{"formula": "NaMg4LaAs4", "sg": "P2/m, monoclinic", "xc": "HSE06@PBE", "calculated lowest direct band-gap energy E_dir [eV]": 1.447}